Computed values

Compound	Symmetry	System	Theory	Remark	Result
intermetallic CoAl	#221	suspended 1.74 nm diameter [110]-oriented nanowire, 84-atom Al$_{42}$Co$_{42}$ repeat unit	r²SCAN on rescaled PBEsol geometries	-	maximum atomic magnetic moment 1.72 Bohr magnetons; minimum atomic magnetic moment m$_{min}$ (negative when opposite to the largest moment) -1.71 Bohr magnetons; Σμ_i over all atoms in the 84-atom cell 7.49 Bohr magnetons
PF$_2$(ads) on NiAl(100) with Al termination	-	-	r²SCAN+rVV10//rev-vdW-DF2	the same calculation in rev-vdW-DF2 missed its lab check; an adsorbate has partly split	formation energy taking HF(g), PH$_3$(g) and H$_2$(g) as reference states -3.45 eV
Mo	Im-3m	ordered alloy with Li on 1 of 16 Mo sites, neutral Mo15Li cell of symmetry Pm-3m, in tension along [100], other stresses relaxed	r2SCAN	-	lateral strain in the [010] direction at 13.9% elongation -3.8 %; lateral strain in the [010] direction at 15% elongation -4.2 %; lateral strain in the [010] direction at 16.2% elongation -4.7 %; lateral strain in the [010] direction at 17.5% elongation -5.3 %
amorphous Ga-Zn oxide (Ga:Zn = 1:2)	-	Ga atom (bonded to 5 O; to 4 O without the defect; 3.69 Å from the defect) at an O vacancy holding one H (charge +1; as H on metal; the missing O was bonded to 2 Ga and 1 Zn; nearest metals Ga at 2.1 Å, Zn at 2.3 Å, Ga at 2.4 Å, Ga at 3.0 Å and Zn at 3.2 Å)	HSE06 on r²SCAN geometries	such values missed their lab check; a learned potential made the glass; includes a lasting rearrangement of the glass	C_Q (e²qQ/h) of ⁷¹Ga -18.8 MHz
Ga$_2$O$_3$ (amorphous)	-	O atom (bonded to 3 Ga; 2.76 Å from the defect) at interstitial H (charge -1; as H on metal; nearest metals Ga at 1.5 Å, Ga at 2.5 Å, Ga at 2.8 Å, Ga at 3.2 Å and Ga at 3.4 Å)	r2SCAN	not checked against measurements; a learned potential made the glass; usually not the lowest form at this charge; without the cell's charged background, about 0.2 eV higher per unit of positive charge; with the core hole its sign may differ	initial-state contribution to the O 1s binding energy shift from the average over O atoms in the defect-free film 0.15 eV; initial-state O 1s core-level binding energy shift relative to the same atom in the defect-free structure -0.24 eV
the reaction Ni(tmeda)Cl2(g) + 6 [AlH(CH3)2]2(g) → NiAl3(s) + 7 Al(CH3)3(g) + 2 Al(CH3)2Cl(g) + CH3N(CH3)CH2CH2NCH2(g) + 13/2 H2(g)	-	tmeda: tetramethylethylenediamine	RPBE//rev-vdW-DF2	this method missed its lab check, putting depositions too far uphill	E$_{elec}$(products) − E$_{elec}$(reactants) 0.39 eV; reaction free energy at 200 °C with each gas at 1 bar -7.25 eV; reaction free energy at 300 °C with each gas at 1 bar -8.68 eV; reaction free energy at 400 °C with each gas at 1 bar -10.11 eV
theta-Al2O3	C2/m	vacancy of Al next to interstitial H, charge +1, spin 3/2, on the Al site with 4 O at a mean 1.77 Å, about Cs symmetry, nucleus: O with 3 Al at 1.80 to 1.94 Å, 3.0 Å from the atom with the most spin, mean of 2 alike	r²SCAN on HSE06 geometries	-	e²qQ/h for ¹⁷O -5.76 MHz; net unpaired spin inside the atomic Voronoi polyhedron 0.445 electrons
clean (111) surface of Cu$_2$O	-	N atom (in C8H21N2Si; bonded to 2 C and Si, and to Cu of the surface) of reacted SiH2(NEt2)2 (split into C8H21N2Si (on Cu and O) and H (on Cu)), 0.81 nm⁻² coverage	r²SCAN ΔSCF on r²SCAN+rVV10 geometries	its lab check passed, but had no case like this; another termination may be more stable; the surface is metastable, as it has a lower form; includes a rearrangement of the slab; other products may be lower	BE(N 1s) relative to E$_{vac}$ of the surface prior to adsorption (single-line experimental calibration) 404.83 eV
cubic O$_3$Y$_2$	#206	K in an interstitial position (K$_\text{i}$), in the most stable geometry along its diffusion pathway	HSE06	not checked against measurements	relaxation volume ΔV$_{rel}$ of the +1 charge state, Fermi energy at the valence band edge 13.9 Å^3; relaxation volume in charge state +1 with the Fermi level at the conduction band minimum 18.6 Å^3
(Gd, F)-codoped ZrO$_2$ in the antipolar Pbca structure (12.5% cation and 6.25% anion substitution, respectively)	-	fully relaxed, single Zr$_{28}$Gd$_4$O$_{60}$F$_4$ SQS	LDA	not checked against measurements	ΔE vs. Pca2_1 -9.3 meV per formula unit
V_O–H pair near the monoclinic HfO$_2$(001)/amorphous SiO$_2$ heterointerface	-	interface 1, 0.7 Å deep in the monoclinic HfO$_2$	r2SCAN	one site in one model; a metastable level in HSE06; the passivant doesn't stay bonded at the defect; a nearby site is lower; a lower state of another sort isn't counted; its depth differs with its charge; the same calculation in HSE06 missed its lab check	+2/+1 transition energy with respect to the valence-band top of monoclinic HfO$_2$ 0.52 eV
O$_2$Si	-	O primary knock-on atom (PKA), 180-atom α-quartz-type supercell at 0 K, 35.7 eV transferred to a primary knock-on atom with 2 bonded Si neighbors, impulse tilted approx. 3° from [10-10] and 28° from the direction toward one of them, Si atom at forward distance 1.4 Å and perpendicular distance 0.8 Å, individual trajectory	r²SCAN molecular dynamics	-	potential energy increase ΔU with respect to the ideal lattice after 27.77 fs 21.07 eV; potential energy increase ΔU with respect to the ideal lattice after 41.25 fs 25.33 eV; potential energy increase ΔU with respect to the ideal lattice after 63.06 fs 20.89 eV; potential energy increase ΔU with respect to the ideal lattice after 94.01 fs 20.08 eV; potential energy increase ΔU with respect to the ideal lattice after 140.12 fs 18.54 eV; potential energy increase ΔU with respect to the ideal lattice after 208.23 fs 16.19 eV
β-ZrF4(-111)	-	reaction ZrI* + F* + HI(g) → ZrI2* + HF(g) at a top Zr atom (originally bonded to 6 F), 1.80 nm² cell	ωB97M-V//r²SCAN+rVV10	not checked against measurements	ligand uptake energy (negative = exothermic) 0.86 eV
CH$_3$CH$_2$I* → CH$_3$CHI* + H* on Rh(111) at a MeCp precoverage of 1.9 nm⁻²	-	simulation cell of 1.57 nm² in the surface plane	r²SCAN+rVV10//rev-vdW-DF2	the same calculation in rev-vdW-DF2 missed its lab check on clean surfaces' barriers; any barrier to entering the layer is left out; only an estimate, as no saddle converged; the slab's lower magnetic state isn't used; further bonds break past the saddle; the top lies below the separated reactants or products	energy of the activated complex relative to the reactant in the gas phase -1.06 eV
molybdenum sulfide (MoS$_2$)	#194	2H phase, stretched in the [0001] direction, transverse and shear stresses relaxed	rev-vdW-DF2	-	true axial stress σ$_t$ under 1% tensile strain 0.46 GPa; true axial stress σ$_t$ under 2.5% tensile strain 0.96 GPa; true axial stress σ$_t$ under 5% tensile strain 1.52 GPa; true axial stress σ$_t$ under 7.5% tensile strain 1.75 GPa; true axial stress σ$_t$ under 8.8% tensile strain 1.85 GPa; true axial stress σ$_t$ under 10% tensile strain 1.87 GPa
hexagonal La$_2$O$_3$	#164	Y on the La site (YLa), charge -1, spin 1/2, about Cs symmetry, nucleus: La with 7 O at 2.37 to 2.90 Å, 3.73 Å from the atom with the most spin, mean of 2 alike	PBEsol on HSE06 geometries	hardly checked against measurements for such a metal; the defect's images may have set the spin's place; the orbital term is left out, and may be large; the isotropic part lacks core polarization	isotropic part of the ¹³⁹La hyperfine tensor -2.05 MHz; ¹³⁹La dipolar hyperfine term A$_{dip}$ (A∥ = A$_{iso}$ + 2A_dip) 4.09 MHz